a-SiO2 with a surface OH coverage of 4.1 per nm², reaction O-H* + Hf(OiPr)4 → O-Hf(OiPr)3* + iPrOH (Hf(OiPr)4 = tetraisopropoxohafnium) at a full inhibitor layer of bis(dimethylamino)dimethylsilane (bound by SiMe2(NMe2)2 + H* → SiC4H12N* + C2H7N; 2.1 per nm²), less one molecule per cell,, A = 1.45 nm², P = 10 Pa / transition-state theory on HSE06-D3(BJ)//r2SCAN+rVV10 (remark: not checked against measurements; an unconfirmed saddle; one patch of a glass that a learned potential made; the reference layer relaxed to a lower form; the slab has a lower form; with estimated vibrations) / log10 k_r (reverse reaction, k_r in s⁻¹) at 250 °C: 5.5 / base-10 logarithm of the reactive sticking coefficient, 250 °C: 0.0
bixbyite In2O3 [Ia-3], F on O's site next to Mg on In's site, charge +1, spin 1/2, on the In site with 6 O at a mean 2.18 Å, about C1 symmetry, nucleus: In with 6 O at 2.13 to 2.30 Å, 4.83 Å from the atom with the most spin / PBEsol on HSE06 geometries (remark: the isotropic part lacks core polarization) / indium-115 isotropic HFC constant: -60.0 MHz / anisotropic ¹¹⁵In hyperfine interaction constant b (A∥ = a + 2b): 2.40 MHz
gaseous CrO2Me2, name: dimethyldioxochromium / ωB97M-V without VV10//ωB97X-D3(BJ) / magnitude of the dipole moment: 3.05 D
gaseous Al2Me6, name: trimethylaluminium dimer / ωB97M-V//ωB97X-D3(BJ) / root-mean-square radius of the orbital occupied by the excess electron in the rearranged anion: 2.1 Å